Calculated properties

crystal & space group & case & method & computed band gap of the junction's crystal, with spin-orbit coupling [eV] \\
\hline
CdZnGa3As3S2 & Cm & donors: 5, acceptors: 5, bias: 0.3 & HSE06 with spin-orbit coupling, on the junction's k-mesh & 1.47 \\